Simulation summary

[Ag(C2O4)2(H2O)]³⁻ in aqueous solution, tetrahedral, singlet, ligand bound by 3 carboxyl O; ligand, in any protonation state: oxalate; B3LYP-D4/C-PCM with 12 explicit outer waters; average distance from silver to the coordinated carboxyl oxygen: 2.324 Å; mean Ag–O(aqua) distance: 2.727 Å; number of hydrogen bonds donated to outer-sphere water molecules: 1; number of hydrogen bonds accepted from outer-sphere water molecules: 10